Calculated properties

SnTe2 in Fd-3m was studied in DFT (PBE), where its density of states within about 0.4 eV of the Fermi level equals 0.635 states/eV per atom.